Simulation summary

| Formula | Space group | Functional | θD from elastic constants [K] |
|---|---|---|---|
| orthorhombic PtIrSi2 | Pmn21, no. 31 | LDA | 397.8 |
| Ba2OI2 | Ibam | MACE-MPA-0 (machine-learned potential) | 145.1 |
| orthorhombic ordered Mg0.25Cd0.5Zn0.25O | Amm2, no. 38 | PBE | 296.9 |
| rhombohedral PbBaCs8Br12 | R-3, no. 148 | PET-OMat-S (machine-learned potential) | 102.6 |
| monoclinic ordered MgSn0.5Ge0.5N2 | Pc, no. 7 | PET-OMat-S+D3(BJ) (machine-learned potential) | 536.8 |
| rhombohedral ordered Mg0.375Hg0.125Zn0.5S | R3m, no. 160 | PET-OMAD-S (machine-learned potential) | 294.5 |
| Ca3La3CdPb | R-3m | PBEsol | 191.2 |
| CdHg3Se4 | P-43m | PBE | 151.2 |
| tetragonal ordered Si0.5Sn0.25Ge0.25 | P-4m2, no. 115 | PET-OMAD-S (machine-learned potential) | 334.6 |
| monoclinic ordered Ga0.25Al0.75Sb | Pm, no. 6 | PBEsol | 270.7 |
| orthorhombic ordered In0.8Ga0.2Sb | Imm2, no. 44 | PET-MAD-S 1.6 (machine-learned potential) | 205.5 |
| rhombohedral PbMgSSe | R3m, no. 160 | PBE | 257.6 |